Computed values

HSE06 (partly with r2SCAN force constants) + T-matrix and Boltzmann transport gives interstitial Al in ZnInGaO4 in R3m (ordered model, charge +3, no free-carrier scattering, 1e20 defects/cm³) (remark: the same calculation in r2SCAN missed its lab check on dopants that give free carriers; the defect's scattering is probably a little low; the real, disordered material conducts heat much less well) a mean defect-induced phonon scattering rate at 0.5 THz of 0.13 ns⁻¹, a mean defect-induced phonon scattering rate at 1 THz of 2.6 ns⁻¹, a mean defect-induced phonon scattering rate at 1.5 THz of 73 ns⁻¹, a mean defect-induced phonon scattering rate at 2 THz of 96 ns⁻¹, a mean defect-induced phonon scattering rate at 3 THz of 110 ns⁻¹ and a mean defect-induced phonon scattering rate at 4 THz of 150 ns⁻¹.

ωB97M-V/C-PCM//B3LYP-D4 predicts that the hydrolytic splitting of the B(OH)2-OSi(OH)3 cluster (borosilicate glass model) at its B-O linkage by H3O⁺ in acidic aqueous solution (2 further explicit waters, etchant at 1 mol/L, associative path) (remark: this method missed its lab check; in ωB97M-V/SMD it lies below a neighboring minimum, so is no barrier from that side; a structure keeps a stray imaginary mode; probably too high, as the hydronium must stay beside the bond) has a G(TS2) − G(separated reactants) for H transfer at 25 °C of 63.3 kJ/mol.

rev-vdW-DF2 predicts that the band of the O-H stretch of OH bonded to Mg and Si (one mode per cell) at the reacting site after the step Mg-O-H* + HfCl4 → Mg-O-HfCl3* + HCl (earlier: MgCp2 binds at O-H and loses Cp as CpH, then H2O replaces the grafted group's Cp with OH, releasing CpH) on low-cristobalite SiO2(101) (single-silanol coverage: 4.9 nm⁻²) (1.6 nm² cell) (remark: not checked against measurements; the product may have lower forms) has an infrared intensity I⊥ (per cell, field perpendicular to the surface plane) of 1.7 km/mol.

HSE predicts that S_N–N_i in wurtzite AlN in P6_3mc, No. 186 (in its lowest form at each charge) (remark: the pair may not be bound; it may have changed its form; not checked against measurements) has a strain-induced shift in formation energy under -2% in-plane biaxial strain on (001), q = +1, EF = E_VBM of 326 meV.